DFT results

Task: estimate the r²SCAN+rVV10 result for the (110) surface of orthorhombic Cs2Se (cesium selenide) (Pnma).
Answer: surface formation energy 0.30 J/m2

Q: What does r²SCAN+rVV10 give for the (100) surface of tetragonal La4Bi3Te (I4/mmm)?
A: The work function φ is 3.30 eV.

Task: estimate the r²SCAN+rVV10 result for AgIn3As2S2 (P-4m2).
Answer: fully quasi-harmonic mean linear thermal expansivity at T = 300 K computed with r2SCAN 3.7 ppm/K, fraction of the positive contribution to thermal expansion canceled by modes with negative Grüneisen parameters at 300 K (r2SCAN) 55 %, largest principal thermal expansion coefficient at 300 K calculated with r2SCAN 3.9 ppm/K, r²SCAN coefficient of thermal expansion along the direction of lowest expansion at 300 K 3.1 ppm/K and lowest axial thermal expansivity at 300 K from DFT using r2SCAN with dispersion 3.1 ppm/K

Q: What does HSE06 hybrid DFT give for orthorhombic Mg2ZnSe2S (Cmc2_1)?
A: The calculated direct gap Eg^dir is 3.54 eV.

Q: What does time-dependent r²SCAN give for orthorhombic Sr4Ru3O12 (Pmn2_1)?
A: The main EELS peak energy (TDDFT) is 31.1 eV.

Q: What does r²SCAN+rVV10 give for the (10-11) surface of trigonal ZrGe2O6 (P-31m)?
A: The surface formation energy is 1.48 J/m2.

Task: estimate the r2SCAN meta-GGA result for trigonal Ti2TaC3 (P-3m1).
Answer: formation energy -0.93 eV/atom

Q: What does r2SCAN meta-GGA give for ScGaO3 (P63cm)?
A: The aa component of the lattice thermal conductivity tensor at 300 K (BTE with r2SCAN force constants) is 13.05 W/(m K), the κL along b at 300 K (r2SCAN, phonon BTE) is 13.05 W/(m K), the κL,c(300 K) from DFT (r2SCAN) + phonon BTE is 13.58 W/(m K), the Λ50 at 300 K (phonon BTE, r2SCAN) is 58.0 nm, the isotropic average of the lattice thermal conductivity tensor at 300 K without isotopic disorder (phonon Boltzmann equation, r2SCAN meta-GGA) is 13.28 W/(m K) and the four-phonon (4ph) share of scattering among the phonons responsible for heat transport at 300 K from the Peierls–Boltzmann equation in r2SCAN is 3.3 %.

Q: What does r²SCAN+U give for monoclinic Li4Al3Cr3Sb2O16 (Cm)?
A: The bulk modulus K is 170 GPa.

Task: estimate the r2SCAN meta-GGA result for cubic Sc2RuRh (Fm-3m).
Answer: D_calc 7.46 g/cc, energy above the convex hull of competing phases -4 meV/atom, cohesive energy Ec 5.79 eV/atom and density of states at the Fermi level 0.47 per eV per atom

Task: estimate the r2SCAN meta-GGA result for trigonal BaCa2O3 (P-3m1).
Answer: maximum directional lattice thermal conductivity at 300 K from the Boltzmann transport equation with r2SCAN 4.33 W/(m K)

Q: What does G₀W₀@r²SCAN, with spin-orbit coupling where it matters, averaged at 300 K, over all directions give for orthorhombic SiS (silicon monosulfide) (Cmc2_1)?
A: The mean effective mass of conduction electrons from one-shot GW is 0.361 m_e.

Task: estimate the HSE06 hybrid DFT result for cubic Zn3BeSe4 (P-43m).
Answer: magnetic moment 0.00 μB/atom

Task: estimate the HSE06 hybrid DFT result for orthorhombic La2SnO5 (Pnma).
Answer: calculated direct gap Eg^dir 4.70 eV, bandgap calculated with spin–orbit coupling (SOC) 4.61 eV, D_calc 6.08 g/cc and energy above the convex hull of competing phases 34 meV/atom

Task: estimate the Boltzmann equation in r²SCAN+rVV10 result for orthorhombic BaCaMgP2 (Cmc2_1).
Answer: coherence fraction κC/(κP + κC) at 300 K from r2SCAN BTE calculations 4.11 %, ratio of largest to smallest principal lattice thermal conductivity at 300 K from the phonon Boltzmann equation at the r²SCAN level 1.78, lattice thermal conductivity along the least conductive direction at 300 K (BTE, r2SCAN) 2.15 W/(m K), mean ratio of phonon line width to phonon frequency at 300 K (DFT-BTE, r2SCAN) 1.57 % and average lattice thermal conductivity at 300 K (r2SCAN+rVV10) 2.89 W/(m K)

Task: estimate the r²SCAN+D3, from the elastic constants result for orthorhombic Sb4S3 (Pnma).
Answer: polycrystalline longitudinal sound velocity 2.12 km s⁻¹, shear-wave speed in the polycrystal 1.22 km s⁻¹ and Debye characteristic temperature from elastic data 127 K